First-principles data

## WRu5 (space group P-62m)
r2SCAN meta-GGA results
electronic density of states near the Fermi level (within about 0.2 eV): 0.734 states/eV per atom

## SrPdNiAl5 (space group Imm2)
optPBE-vdW results
electronic density of states near the Fermi level (within about 0.2 eV): 0.333 states/eV per atom